Calculated properties

According to r2SCAN+D3(BJ), trigonal Hf2SnSe4Te2 (No. 156) (lattice fixed to that of Hf2TiSe4Te2) has a ⟨dNN⟩ of 2.711 Å and a ⟨dNN⟩ (Sn site, 6-fold coordination) of 2.783 Å.
According to r2SCAN meta-GGA, monoclinic LaYTl2S4 (No. 10) ((001) in-plane biaxial strain of +2.4%, no out-of-plane cell relaxation) has a ⟨dNN⟩ of 2.949 Å, a shortest center-to-vertex distance in the S coordination polyhedron of 2.795 Å and a maximum first-shell S–neighbour separation r_max of 3.389 Å.
According to r2SCAN+D3(BJ), hexagonal ordered In0.25Al0.75Se (No. 186) (lattice fixed to that of InAl3Te4) has a ⟨dNN⟩ of 2.597 Å and a ⟨dNN⟩ (Se site, 3-fold coordination) of 2.598 Å.
At the HSE06 hybrid DFT level, trigonal Si6GeC5 (No. 157) (+3% shear deformation between [1-100] and [0001]) shows a ⟨dNN⟩ of 1.929 Å, a shortest center-to-vertex distance in the Si coordination polyhedron of 1.864 Å and a maximum first-shell Si–neighbour separation r_max of 1.971 Å.
At the r2SCAN meta-GGA level, tetragonal AlN (No. 136) ((110) in-plane biaxial strain of +2%, no out-of-plane cell relaxation) shows a ⟨dNN⟩ of 1.891 Å, a shortest center-to-vertex distance in the N coordination polyhedron of 1.885 Å and a maximum first-shell N–neighbour separation r_max of 1.934 Å.
According to GGA-PBEsol, orthorhombic W3V (No. 63) (lattice fixed to that of Nb3V) has a ⟨dNN⟩ of 2.740 Å and a ⟨dNN⟩ (W site, 14-fold coordination) of 2.959 Å.
At the r2SCAN meta-GGA level, trigonal Na2SrS2 (No. 164) (lattice fixed to that of Na2BaS2) shows a ⟨dNN⟩ of 2.892 Å and a ⟨dNN⟩ (Sr site, 6-fold coordination) of 3.153 Å.
At the r2SCAN+rVV10 level, rhombohedral GeSc2Te4 (No. 166) ((0001) in-plane biaxial strain of +1.5%, no out-of-plane cell relaxation) shows a ⟨dNN⟩ of 2.905 Å, a shortest center-to-vertex distance in the Te coordination polyhedron of 2.846 Å and a maximum first-shell Te–neighbour separation r_max of 3.089 Å.
According to r2SCAN meta-GGA, Al6PAs5 (C222) (+1.5% biaxial strain in the (001) plane, other dimensions held) has a ⟨dNN⟩ of 2.451 Å, a shortest center-to-vertex distance in the Al coordination polyhedron of 2.415 Å and a maximum first-shell Al–neighbour separation r_max of 2.482 Å.
At the r2SCAN meta-GGA level, monoclinic K2AlInO4 (No. 10) (lattice fixed to that of K2ScInO4) shows a ⟨dNN⟩ of 2.238 Å and a ⟨dNN⟩ (Al site, 6-fold coordination) of 2.067 Å.
According to r2SCAN meta-GGA, ScAgCd2 (Fm-3m) (on the lattice of ScAgZn2) has a ⟨dNN⟩ of 2.771 Å and a ⟨dNN⟩ (Cd site, 8-fold coordination) of 2.771 Å.
At the r2SCAN+rVV10 level, trigonal Ti2Sn2PtS10 (No. 164) (lattice fixed to that of Zr2Sn2PtS10) shows a ⟨dNN⟩ of 2.500 Å and a ⟨dNN⟩ (Ti site, 6-fold coordination) of 2.478 Å.